Simulation summary

Calculations on interstitial vanadium inside the layer in free-standing monolayer 2H-MoS2 with HSE (remark: the same atoms are lower as another defect; such sites, shapes and spins missed their lab check) yield a net spin moment (charge -1) of 0.0 μB, a distance from the V atom to its nearest neighbour, Mo (charge -1) of 2.05 Å and a Bader charge of the V atom (charge -1) of 1.19 e. Calculations on a Ge dangling bond (backed by two Ge and one O) with P in place of the Ge near the interface of Al2O3 on Ge(001) (0.8 Å into the Ge from interface 1, the upper (001) face of Ge against Al2O3) with HSE (remark: one site in one model) yield a net spin moment (charge state -1) of 1 μB, a length of the P atom's shortest bond, to Ge (charge state -1) of 2.329 Å, an intrinsic atomic orbital (IAO) charge of the P atom (charge state -1) of -0.03 e and a largest Hirshfeld spin of one atom, on P (charge state -1) of 0.60 μB. Calculations on an O vacancy with added N near the interface of amorphous HfO2 on amorphous In2O3 (2.4 Å into the amorphous In2O3 from interface 1) with HSE (remark: one site in one model) yield a net spin moment (charge state +4) of 1 μB, a length of the N atom's shortest bond, to O (charge state +4) of 1.323 Å, an intrinsic atomic orbital (IAO) charge of the N atom (charge state +4) of 0.13 e and a largest Hirshfeld spin of one atom, on N (charge state +4) of 0.57 μB. Calculations on Ni on Se's site in free-standing monolayer 1T-PtSe2 with HSE (remark: such sites, shapes and spins missed their lab check) yield a net spin moment (charge +1) of 1 μB, a distance from the Ni atom to its nearest neighbour, Pt (charge 0) of 2.45 Å, a Bader charge of the Ni atom (charge 0) of 0.49 e, a net spin moment (charge -1) of 1 μB, a distance from the Ni atom to its nearest neighbour, Pt (charge -1) of 2.43 Å and a Bader charge of the Ni atom (charge -1) of 0.55 e. Calculations on O vacancy with added N near the amorphous Al₂O₃/amorphous In₃GaZn₂O₈ interface (0.6 Å from interface 2 on the amorphous In₃GaZn₂O₈ side) with HSE (remark: one site in one model) yield a net spin moment (charge state 0) of 1 μB, a length of the N atom's shortest bond, to Al (charge state 0) of 1.837 Å, an intrinsic atomic orbital (IAO) charge of the N atom (charge state 0) of -0.69 e and a largest Hirshfeld spin of one atom, on N (charge state 0) of 0.75 μB. Calculations on a near-interfacial Si DB (back bonds to two Si and one O) in the HfO₂/SiO₂/Si(001) structure with a nitrided SiO₂ layer (0.4 Å deep in Si, interface 4, bottom Si(001)/SiO₂ interface) with HSE (remark: one site in one model) yield a net spin moment (charge state +1) of 0.00 μB, a length of the Si atom's shortest bond, to O (charge state +1) of 1.612 Å and an intrinsic atomic orbital (IAO) charge of the Si atom (charge state +1) of 0.85 e. Calculations on a threefold-coordinated N with a dangling bond (bonded to three Ga) near the Al₂O₃/GaN(0001) interface (depth 1.2 Å in the GaN, N-polar (0001̄) face against Al₂O₃, interface 2) with HSE (remark: one site in one model) yield a net spin moment (charge state -1) of 0.00 μB, a length of the N atom's shortest bond, to Ga (charge state -1) of 1.864 Å and an intrinsic atomic orbital (IAO) charge of the N atom (charge state -1) of -0.92 e. With HSE, we obtain for H interstitial (H_i) near the interface, m-HfO₂(001) on a-SiO₂ (3.2 Å inside a-SiO₂ from interface 2, coordinated by 1 O (q = +1) or 1 Si (q = -1)) (remark: one site in one model) a net spin moment (charge state 0) of 1 μB, an intrinsic atomic orbital (IAO) charge of the H atom (charge state 0) of 0.01 e and a largest Hirshfeld spin of one atom, on H (charge state 0) of 0.87 μB. With HSE, we obtain for an O vacancy near the interface of amorphous Al2O3 on bixbyite In2O3(001) (7.3 Å into the bixbyite In2O3 from interface 1, at a site bonded to 4 In) (remark: one site in one model) a net spin moment (charge state 0) of 0.00 μB and a shortest distance across the vacancy, In-In (charge state 0) of 3.35 Å. Calculations on V_O + 2 H near the a-Al₂O₃/a-InGa₃Zn₂O₈ interface (0.7 Å from interface 1 on the amorphous Al₂O₃ side) with HSE (remark: one site in one model) yield a net spin moment (charge state 0) of 0.00 μB. With HSE, we obtain for a Ga dangling bond (backed by three N) near the interface of SiO2 on the polar faces of Al0.25Ga0.75N (0.6 Å into the Al0.25Ga0.75N from interface 1, the metal face, (0001), of Al0.25Ga0.75N against SiO2) (remark: one site in one model) a net spin moment (charge state 0) of 1 μB, a length of the Ga atom's shortest bond, to N (charge state 0) of 1.987 Å, an intrinsic atomic orbital (IAO) charge of the Ga atom (charge state 0) of 0.61 e and a largest Hirshfeld spin of one atom, on Ga (charge state 0) of 0.52 μB. Calculations on a Si dangling bond (backed by three N) with added H near the interface of SiO2 on Si3N4 (model 2) (5.4 Å from interface 1 on the amorphous Si₃N₄ side) with HSE (remark: one site in one model) yield a net spin moment (charge state 0) of 0.00 μB.